Simulation summary

Calculations on HCOOH(a) → HCO(a) + OH(a) on fluorine-precovered molybdenum (110) at 10.7 F nm⁻² (A = 1.12 nm²) with optB88-vdW//rev-vdW-DF2 (remark: not checked against measurements; the layer rearranges into a higher form than its reference, and a lower one may exist; the layer has a lower arrangement that the search missed) yield a reaction energy relative to isolated adsorbed species, without coadsorbate interactions of -1.53 eV.
With rev-vdW-DF2 on r2SCAN+rVV10 geometries, we obtain for a lone aluminum (Al) atom on free-standing pristine graphene, lattice stretched 2% in both in-plane directions (remark: not checked against measurements) a barrier to cross the sheet from its landing position of 8.42 eV.
With r2SCAN, we obtain for a peroxide O-O bond arising from self-trapping of holes (net charge +2) in InGaZnO4 glass cooled at 3 K ps⁻¹ (within a few angstroms of a valence-band-edge oxygen atom, originally with one gallium neighbor at 1.82 Å and zinc neighbors at 1.98, 2.02 and 2.11 Å) (remark: a learned potential made the glass; not checked against measurements, and a related check on crystals missed; a single hole may be bound too weakly; one site in one model) a trap depth Ec − Et (2+/+) of 1.36 eV and a trap level Et − Ev (2+/+) of 0.08 eV.
Calculations on the gas-phase oxidative addition Co(CO)3 + Si2H6 → Co(SiH3)2(CO)3 with PBE0-D3(BJ)//ωB97X-D3(BJ) (remark: the same calculation in ωB97M-V missed its lab check on transition metals' reaction enthalpies; the bond is only partly broken in the product) yield an enthalpy change of the reaction at 298 K of -72.3 kJ mol⁻¹.
Calculations on a two-atom system of uncharged Ni and Cs in free space (lowest-lying state found, unrestricted orbitals) with scalar-relativistic r2SCAN yield a ⟨S²⟩ at 0.3 Å of 0.75, a ⟨S²⟩ at 0.35 Å of 0.75, a ⟨S²⟩ at 0.4 Å of 0.75, a ⟨S²⟩ at 0.45 Å of 3.76, a ⟨S²⟩ at 0.5 Å of 3.76 and a ⟨S²⟩ at 0.6 Å of 0.75.
Calculations on HNMe2 adsorbed on Si(100)-(2×1), with one Cl on each dimer atom (not dissociated, surface concentration 0.85E14 cm-2) with r2SCAN+rVV10 yield a distortion energy of the surface on adsorption of 0.00 eV, an energy cost of distorting the adsorbate from its free geometry to its adsorbed geometry of 0.00 eV, an interaction energy between the distorted adsorbate and distorted surface of -0.27 eV and a nonlocal dispersion contribution to the adsorption energy of -0.16 eV.
Calculations on the clean Al(111) surface after uptake of 10.9 F atoms/nm² (cell area 0.83 nm²) with r2SCAN+rVV10 (remark: a rebuilt layer, which a real surface needn't reach) yield a Q_Bader (mean, before modification) of surface Al that ends up bonded to 1 added F of 0.01 e, a mean atoms-in-molecules (AIM) Bader charge after the modification for surface Al having 1 added F in its coordination shell of 0.45 e, a mean Al–Al back-bond length before modification, for back bonds that stay intact, surface Al bonded to 1 of the added F of 2.836 Å and an avg. Al-Al back bond length, modified surface, intact bonds, surface Al with 1 added F of 2.838 Å.
Calculations on N on O's site next to N on O's site in monoclinic HfO2 (P21/c) (charge +3, spin 1/2, on the O site with 3 Hf at a mean 2.08 Å and the O site with 3 Hf at a mean 2.08 Å, about C1 symmetry, nucleus: O with 4 Hf at 2.09 to 2.35 Å, 2.71 Å from the atom with the most spin) with r2SCAN on HSE06 geometries yield a ¹⁷O quadrupole coupling constant of 0.73 MHz and a spin-up minus spin-down electron count in the atom's Voronoi cell of 0.010 electrons.
Calculations on an ordered monolayer of the carboxylic acid C13H26O2 (R-COOH → RCOO* + H*, R = dodecyl, H* on a surface anion) on bare α-Al2O3(0001) (5.11 molecules per nm², 1 per cell) with BEEF-vdW on rev-vdW-DF2 geometries (remark: not checked against measurements) yield an energy change per molecule on reaction of the gas with the uncoated surface (negative if energy is released) of -2.53 eV.
Calculations on an O atom (bonded to 1 In and 2 Ga; 3.57 Å from the defect) at interstitial H (charge -1; as H on metal; nearest metals Ga at 1.7 Å, In at 2.0 Å, Ga at 2.7 Å, In at 3.3 Å and In at 3.3 Å) in a-InGaO (In:Ga = 1:1) with r2SCAN (remark: such values missed their lab check; a learned potential made the glass; usually not the lowest form at this charge) yield a ¹⁷O quadrupolar coupling constant C_Q of 6.07 MHz and an EFG tensor asymmetry of 0.35.
Calculations on the point defect Cu_i in quartz (silica) (P3_221) with r2SCAN with HSE06 band edges (remark: a lower state may be missing) yield a highest thermodynamically stable charge state of 2 e and a lowest stable charge state of -1 e.
With scalar-relativistic ωB97M-V, we obtain for a two-atom system of uncharged S and Cd in free space (lowest electronic state found, classical scattering, repulsive part of the potential, vs. center-of-mass energy) (remark: not checked against measurements) a momentum-transfer cross section at 100 eV of 3.86 Å², a momentum-transfer cross section at 300 eV of 2.38 Å², a momentum-transfer cross section at 1000 eV of 1.27 Å² and a momentum-transfer cross section at 3000 eV of 0.614 Å².
With r2SCAN+rVV10, we obtain for an inhibitor layer of butanethiol (bound by BuSH + OH* → C4H9S* + H2O) on amorphous Ta2O5 with 4.7 OH per 100 Å² of surface (1.27 nm² periodic slab, molecular surface concentration 0.8 nm⁻²) (remark: one patch of a glass that a learned potential made; the slab has a lower form) a projected vdW area of the molecules per unit surface area, overlaps counted once of 0.28, a largest gap diameter of 7.4 Å and a mean height of the topmost atoms of the molecules above the surface of 1.4 Å.
Calculations on a Si DB with three O nearest neighbours near the Si(001)/SiO2 interface (model #4) (3.3 Å into the amorphous SiO2 from interface 1, total charge 0, reaction: Si• + H2 → Si-H + H) with HSE06 + transition-state theory with a kT/h prefactor (remark: one path at one site in one model; this method missed its lab check) yield a log10 of the ZPE-corrected forward rate constant in s⁻¹ at 125 °C of 7.8 and a log10 of the ZPE-corrected forward rate constant in s⁻¹ at 400 °C of 10.1.
Calculations on wurtzite Al0.954Sc0.046N, 180° domain wall, (21-30) wall plane (array of kinks spaced 2.5 cells apart on an IDB*, wall moves as the kinks move, one random distribution of the atoms over 216 sites) with HSE06 on r2SCAN+rVV10 geometries (remark: not checked against measurements) yield an EDW of 253 mJ/m².
With optB88-vdW//r2SCAN+rVV10, we obtain for the reaction Ru(tmm)(CO)3 → Ru(tmm)(CO)2* + CO* (Ru(tmm)(CO)3 = tricarbonyl(trimethylenemethane)ruthenium) at a full inhibitor layer of acetylacetone (enol) (bound by Hacac → C5H7O2* + ½ H2; 3.4 per nm²) on clean TiN(100) (supercell area of 1.78 nm²) (remark: not checked against measurements; from a constrained structure, not a true saddle; its electronic state is in doubt) a reaction barrier from the adsorbed state of 3.39 eV.
Calculations on Al(Me-amd)Cl2* → AlCl2* + Me-amd* on Al/Rh-terminated RhAl(110) (Me-amd: N,N'-dimethylacetamidinate) with RPBE//rev-vdW-DF2 (remark: this method puts whole depositions too far uphill) yield a reaction energy relative to isolated adsorbed species, without coadsorbate interactions of -0.11 eV.
Calculations on HF adsorbed on Cu(111) with detailed balance with unit sticking on rev-vdW-DF2 (remark: this method missed its lab check on binding energies) yield a log10 of the rate constant for desorption in s⁻¹ at 200 °C of 11.9, a log10 of the rate constant for desorption in s⁻¹ at 300 °C of 12.1 and a log10 of the rate constant for desorption in s⁻¹ at 400 °C of 12.2.
With r2SCAN-D4//ωB97X-D3(BJ), we obtain for gaseous SnFI3 (name: fluorotriiodotin) (remark: not checked against measurements) a vertical IE of 9.31 eV, a first adiabatic ionization energy of 9.38 eV and an adiabatic electron affinity of 2.92 eV.
With r2SCAN, we obtain for Ca and Ti co-doped wurtzite GaN (8.33% and 8.33% of cation sites, respectively) ((0001)-oriented film at +2% biaxial strain, single Ga40Ca4Ti4N48 special quasirandom structure) (remark: not checked against measurements) a low-frequency dielectric constant for E ⊥ c, clamped cell of 11.48 and a static dielectric constant along c at fixed strain of 13.40.
Calculations on C at a vacancy trap on the Au sublattice of purple plague (Fm-3m) with r2SCAN (remark: not checked against measurements) yield a log10 of the vacancy concentration per host atom required to trap 50% of the C at 100 °C of -38.0, a log10 of the vacancy concentration per host atom required to trap 50% of the C at 400 °C of -21.8 and a log10 of the vacancy concentration per host atom required to trap 50% of the C at 800 °C of -14.4.
Calculations on gaseous CHF2CF2CHF2⁺ (doublet, cation of: 1,1,2,2,3,3-hexafluoropropane) with ωB97X-D3(BJ) yield a maximum Hirshfeld atomic spin population for F of 0.10, a min. Hirshfeld spin on one CH group of 0.08, a highest Hirshfeld spin density on any one CH group of 0.28 and a net Hirshfeld spin on the carbon centre with no bonded hydrogen neighbours of 0.25.
Calculations on the V_N–Ge_Al pair in 2H-aluminum nitride (charge +2, atom: Ge with 3 N at 1.92 to 1.93 Å, part of the defect) with PBEsol ΔSCF on r2SCAN geometries (remark: such values missed their lab check) yield a Ge 2p core-level binding energy shift relative to substitutional Ge on the Al site in charge state +1 of -0.18 eV.
Calculations on the Σ25 (534)[11-2] symmetric tilt grain boundary in fcc Ir with PBEsol + SOC + Landauer transport (remark: the same calculation in r2SCAN missed its lab check; may not be converged) yield a specific resistance of 0.619 fΩ m², a R̄ of 53.5 % and a G/A (Landauer) of 0.8641 ×10¹⁵ S/m².